First-principles data

When Pt6AuAs [Fm-3m] is calculated with DFT-HSE06, the bulk modulus is 232 GPa.
We ran PET-OMat-S (machine-learned potential) on ordered Mg0.25Cd0.75S [P-43m] ((001) biaxial strain, ε = -0.8%) and found that its lowest optical phonon at the zone centre (negative if imaginary) is 54.40 cm⁻¹.
When ordered Sn0.5Si0.5Pb3 [P3m1] is calculated with HSEsol, the density of states within about 0.2 eV of the Fermi level is 0.225 states/eV per atom.
We ran rVV10 on LuHBr2 [P63/mmc] and found that its hole mass (harmonic mean over directions) is 1.045 m_e, its shear modulus (Hill average) is 18.40 GPa, its Young's modulus (Hill average) is 46.49 GPa, its elastic constant C11 is 101.2 GPa and its elastic constant C12 is 27.95 GPa.
When La3Bi6Sb2As [C2/m] is calculated with DFT-r2SCAN, the bulk modulus is 56 GPa.
We ran DFT-PBEsol on ordered CuTlS0.5Te1.5 [C2] and found that its lowest optical phonon at the zone centre (negative if imaginary) is 39.30 cm⁻¹.
We ran DFT-PBEsol on AuIn2 [C2/c] and found that its density of states within about 0.2 eV of the Fermi level is 0.367 states/eV per atom, its Drude plasma energy (mean over directions) is 7.090 eV and its resistivity times mean free path, ρλ (mean over directions) is 10.87 10⁻¹⁶ Ω m².
When Ba2LaRuO6 [P-1] (pressure: 16 GPa) is calculated with vdW-DF-cx (remark: not the ground state), the net magnetic moment is 0.29 μB/atom.